{"formula": "tetragonal RhTi2Si2", "sg": "P4/mbm, No. 127", "xc": "HSE06 hybrid DFT", "remark": "doubtful: it includes the strain energy of another functional's geometry", "ΔE_f [eV per atom]": -1.03}
{"formula": "hexagonal PdZrSi", "sg": "P-6m2, No. 187", "xc": "vdW-DF3-opt1", "ΔE_f [eV per atom]": -0.89}
{"formula": "orthorhombic NbC", "sg": "Cmcm, No. 63", "observed": "NbC (Fm-3m): formation enthalpy = -138.9 kJ/mol (298 K)", "xc": "vdW-DF3-opt2", "ΔE_f [eV per atom]": -0.29}
{"formula": "TaTiC", "sg": "P31m", "xc": "SevenNet-0 (machine-learned potential)", "ΔE_f [eV per atom]": -0.70}
{"formula": "HfTa3Nb4", "sg": "P4/mmm", "xc": "r2SCAN-L", "ΔE_f [eV per atom]": 0.04}
{"formula": "Cd5SeTe4", "sg": "I-4", "xc": "DFT (PBEsol)", "ΔE_f [eV per atom]": -0.42}
{"formula": "TaNbPt4Al6", "sg": "I4/mmm", "xc": "optPBE-vdW", "ΔE_f [eV per atom]": -0.72}
{"formula": "tetragonal MnFeCaGe2", "sg": "I-4m2, No. 119", "xc": "HSE06 hybrid DFT", "ΔE_f [eV per atom]": -0.33}